zinc-blende GeSi in #216, point defect Ta_{Ge}, ordered structure, charge state -1, 2 unpaired electrons, free-carrier scattering neglected, defect concentration 1 × 10²⁰ cm⁻³ by PBEsol (partly with r2SCAN force constants) + T-matrix and Boltzmann transport (remark: the same calculation in r2SCAN missed its lab check on dopants that give free carriers; leaves out scattering by the defect's spin or reorientation; from a small supercell, whose images affect the defect strongly; the real, disordered material conducts heat much less well) -> kL (T = 300 K, boundary scattering length 20 nm) 6.52 W/m-K, kL (T = 300 K, boundary scattering length 100 nm) 12.0 W/m-K, kL (T = 300 K, boundary scattering length 1000 nm) 19.4 W/m-K
Cu(cod) adsorbed on Al-terminated θ-CuAl2(001), cod: 1,5-cyclooctadiene by rev-vdW-DF2 (remark: this method missed its lab check) -> formation energy with Cu(s), CH₄(g) and H₂(g) as reference states 7.16 eV
CH(O)CHCHCHCH ring adsorbed on Rh(211) by r2SCAN+rVV10//rev-vdW-DF2 (remark: the same calculation in rev-vdW-DF2 missed its lab check; the slab's lower magnetic state isn't used) -> formation energy referenced to gas-phase H₂O, CH₄ and H₂ 4.97 eV
low-density amorphous InGaZnO₄ (5.24 g/cm³), O atom (bonded to 2 In, 1 Ga and 1 Zn; 3.06 Å from the defect) at an O vacancy holding one H (charge +1; as H on metal; the missing O was bonded to 2 In and 2 Zn; nearest metals In at 2.0 Å, Zn at 2.2 Å, In at 2.2 Å, Zn at 2.3 Å and Ga at 3.4 Å) by r2SCAN (remark: not checked against measurements; a learned potential made the glass; without the cell's charged background, about 0.2 eV higher per unit of positive charge; with the core hole its sign may differ) -> initial-state O 1s binding energy relative to the average for oxygen in the defect-free film 0.08 eV, initial-state ΔBE(O 1s) vs. the same atom without the defect -0.01 eV
gaseous Me2C=CH2⁺, doublet, cation of: isobutene by ωB97X-D3(BJ) -> stockholder (Hirshfeld) charge on the CH₂ group 0.36 e, Hirshfeld partial charge on the carbon bearing no hydrogen 0.13 e, Hirshfeld charge on each CH₃ group 0.25 e, Hirshfeld group spin population ρ_spin(CH₂) 0.59, Hirshfeld ρ_spin(C not bonded to H) 0.24, spin population on each CH₃ group (Hirshfeld) 0.08
the transition state of the gas-phase ligand exchange SiHCl3 + BCl3 → SiCl4 + BHCl2, singlet path by ωB97X-D3(BJ) -> absolute value of the imaginary frequency 128 cm⁻¹, bond length d_Si–B of the additional bond between the two reacting species 2.50 Å, Si-B MBO (additional reactant–reactant bond) 0.15, Hirshfeld charge of the first reactant fragment 0.10 e
PH₂ on the (110) surface of molybdenum by rev-vdW-DF2 -> q_Bader(ads) -0.60 e, work function change upon adsorption at one adsorbate per 1.12 nm² 0.00 eV, maximum harmonic vibrational wavenumber of the adsorbate 1381 cm⁻¹
the reaction SiBrN(CH3)2* → N(CH3)2* + SiBr* on Si-terminated tetragonal MoSi2(112) by r2SCAN+rVV10//rev-vdW-DF2 (remark: not checked against measurements; the surface itself rearranges) -> energy change of the surface reaction, each species adsorbed on its own 0.05 eV
HfZrO₄ in #7, Oᵢ-Oᵢ pair, polar orthorhombic phase, Hf and Zr in alternate (001) planes, charge +1, spin 1/2, about C1 symmetry, nucleus: O with 1 O at 1.32 Å, 1 Zr at 2.18 Å and 1 Hf at 2.19 Å, part of the defect and with the most spin by PBEsol on HSE06 geometries (remark: this charge is never the stable one) -> isotropic ¹⁷O HFCC -19.9 MHz, ¹⁷O dipolar hyperfine coupling T (A∥ = a_iso + 2T) -71.3 MHz, integrated spin magnetization in the atom's Voronoi volume 0.402 electrons
H-covered Si(001)-2×1 with unrebonded SB steps, reaction PH3(g) + H* → PH2* + H2(g) (exchange with a surface group; the two bonds swap partners) at a surface Si atom at a step's edge, surface cell area 4.73 nm² by RPBE//r2SCAN+rVV10 (remark: not checked against measurements) -> energy barrier measured from the adsorbed state 2.37 eV, apparent activation energy (TS relative to the separated reactants) 2.49 eV, reverse barrier height with respect to the products in their adsorbed state 2.11 eV, energetic span of the reaction path, desorption included (largest rise from any state to a later one) 2.49 eV
gaseous Rh(MeCp)(CO)2, name: dicarbonyl(methylcyclopentadienyl)rhodium by r2SCAN-D4//ωB97X-D3(BJ) (remark: not checked against measurements) -> ionisation energy (vertical) 7.47 eV, adiabatic ionisation potential (AIP) 7.24 eV, adiabatic electron affinity EA_ad 0.75 eV, VDE (anion) 1.37 eV
interstitial O at the (101) twin boundary of C54-TiSi₂, coverage of 1.24 solute atoms per nm², with c the longest axis and a the shortest by r2SCAN + Landauer transport (remark: this method missed its lab check on pure metals' clean boundaries; may not be converged) -> solute contribution to the specific grain boundary resistance 0.11 fΩ m², areal resistance 1.09 fΩ m², 1 − T̄ (T̄ = mean electron transmission probability) 41.3 %, Landauer–Büttiker conductance per unit area 0.3779 ×10¹⁵ S/m²
polar orthorhombic ZrO₂ (space group 29) with cation-site K at 6.25% and compensating O vacancies on 4.69% of the O sublattice, zero pressure, one Zr₃₀K₂O₆₁ SQS by HSE06 (remark: not checked against measurements; a more distorted form of the stress-free polar phase is lower) -> calculated VBM–CBM gap (counting any defect levels) 5.1 eV
gas-phase reaction Mo(cyclo[CH2CHCHCHCHCHCH])(CO)2 + B(OH)(OSiH3)2 → MoH(cyclo[CH2CHCHCHCHCHCH])(OB(OSiH3)2)(CO)2, second reactant: a molecular model of boron's hydroxyl; surface modeled: silica by transition-state theory with Eckart tunneling on ωB97M-V//ωB97X-D3(BJ) (remark: not checked against measurements) -> log₁₀[k∞(100 °C)/(cm³ molec⁻¹ s⁻¹)] -17.0, log₁₀[k∞(200 °C)/(cm³ molec⁻¹ s⁻¹)] -16.9, log₁₀[k∞(300 °C)/(cm³ molec⁻¹ s⁻¹)] -16.8, log₁₀[k∞(400 °C)/(cm³ molec⁻¹ s⁻¹)] -16.7
Ru(0001), with a quarter layer of O in hcp hollows (2×2), C atom (bonded to 3 H and C) of intact adsorbed MeCHO, coverage 0.99 per nm² by r2SCAN+rVV10 -> internuclear distance of the carbon-hydrogen bond 1.09 Å, C-C bond distance 1.48 Å, height along the surface normal, measured from the adsorbate-free slab's topmost heavy atom 3.2 Å
a-Al₂O₃ with an OH site density of 7.2 sites/nm², inhibitor layer of butylphosphonic acid (bound by BuPO3H2 + OH* → PC4H10O3* + H2O), 1.11 nm² surface unit cell by r2SCAN+rVV10 (remark: this method missed its lab check on layers' densities and losses; one patch of a glass that a learned potential made; the slab has a lower form) -> differential reaction energy per molecule between coverages of 0 and 0.9 nm⁻² -1.75 eV, differential reaction energy per molecule between coverages of 0.9 and 1.8 nm⁻² -1.54 eV, differential reaction energy per molecule between coverages of 1.8 and 2.7 nm⁻² -1.29 eV, differential reaction energy per molecule between coverages of 2.7 and 3.6 nm⁻² -0.68 eV, differential reaction energy per molecule between coverages of 3.6 and 4.5 nm⁻² -0.79 eV, differential reaction energy per molecule between coverages of 4.5 and 5.4 nm⁻² -1.17 eV
gas-phase ion-pair formation e⁻ + BF3(NHMe2) → BF3⁻ + HNMe2⁺ + e⁻ by CCSD(T)//ωB97X-D3(BJ) (remark: not checked against measurements) -> reaction threshold energy from thermochemistry at 0 K 10.16 eV
clean Cu₂O(111) surface, ordered monolayer of the thiol C2H6S (R-SH → RS* + H*, R = ethyl, H* on a surface anion) by optB88-vdW on rev-vdW-DF2 geometries (remark: not checked against measurements; a non-stoichiometric surface may be more stable; a small difference, which magnifies errors; at one density or more, the molecules pull a cation off the surface, and may etch it; at one density or more, includes a rearrangement of the surface) -> energy change per molecule added on taking the packing density from 3.23 to 4.84 per nm² (negative if energy is released) -1.9 eV
a-HfO₂ with an OH site density of 6.7 sites/nm², methanesulfonic acid adsorbed, 1.19 nm² surface unit cell by transition-state theory on ωB97M-V//r2SCAN+rVV10 (remark: not checked against measurements; one patch of a glass that a learned potential made) -> Arrhenius desorption activation energy of the intact molecule at 250 °C 1.15 eV, 150 °C rate constant for desorption as the intact molecule, as log10(k/s⁻¹) 4.1, 250 °C rate constant for desorption as the intact molecule, as log10(k/s⁻¹) 6.7, 350 °C rate constant for desorption as the intact molecule, as log10(k/s⁻¹) 8.5, 450 °C rate constant for desorption as the intact molecule, as log10(k/s⁻¹) 9.8
pair of neutral Hg and Bi atoms in vacuum, lowest electronic state found, relative to the separated-atom limit by scalar-relativistic CCSD(T) (remark: not checked against measurements) -> interaction potential at an internuclear distance of 0.9 Å 681.1 eV, interaction potential at an internuclear distance of 1 Å 432.8 eV, interaction potential at an internuclear distance of 1.1 Å 278.7 eV
initially pristine α-quartz SiO₂(0001) siloxane surface in which 4.9 oxygen atoms per nm² have each been exchanged for 2 F, reaction O(surface) + 2 HF(g) → 2 F(surface) + H2O(g), surface unit cell of 1.44 nm² by HSE06//r2SCAN+rVV10 (remark: not checked against measurements; a rebuilt layer, which a real surface needn't reach) -> mean ΔE_rxn from zero up to this coverage -1.46 eV, interval-averaged reaction energy (coverage from 3.5/nm² to the current coverage) -1.48 eV
the gas-phase dissociative ionization e⁻ + RhOF2 → RhF2⁺ + O + 2 e⁻ by CCSD(T)//ωB97X-D3(BJ) (remark: not checked against measurements; some of this molecule's thresholds have a large triples correction) -> reaction threshold energy from thermochemistry at 0 K 14.09 eV
the reaction SiCl(CH3)2* → SiClCH3* + CH3* on Ni(111) by rev-vdW-DF2 (remark: not checked against measurements) -> energy change of the surface reaction, each species adsorbed on its own -0.07 eV
atomic H adsorbed on Al-terminated RuAl(100) precovered with 9.3 Al per nm², 1.07 nm² surface supercell by optB88-vdW//rev-vdW-DF2 (remark: the same calculation in rev-vdW-DF2 missed its lab check on clean surfaces) -> formation energy relative to H₂(g) -0.03 eV, shift in adsorption energy vs. the clean surface (positive if weaker) 0.22 eV